First-principles data

Task: estimate the a learned potential, on slabs that it relaxed and DFT didn't result for CoH$_2$Sb$_4$SiTa$_8$ (space group #97) (face: (0 0 1)).
Answer: mean surface energy of the equilibrium shape, from slabs that a learned potential relaxed and DFT didn't 1.30 J/m², share of the equilibrium shape on its main form of face, from slabs that a learned potential relaxed and DFT didn't 35 %, flatness of the equilibrium shape, from slabs that a learned potential relaxed and DFT didn't 1.27, elongation of the equilibrium shape, from slabs that a learned potential relaxed and DFT didn't 1, sphericity of the equilibrium shape, from slabs that a learned potential relaxed and DFT didn't 0.94 and share of the equilibrium shape on {001}, from slabs that a learned potential relaxed and DFT didn't 27 %